First-principles data

* BaSrCaRuO₆ in I4̄, #82: SevenNet-l3i5 (machine-learned potential) (remark: doubtful: the cell and its end members may not have kept one structure) mixing energy relative to Ba₂CaRuO₆ and Sr₂CaRuO₆ in the I4/m structure 6.123 meV/atom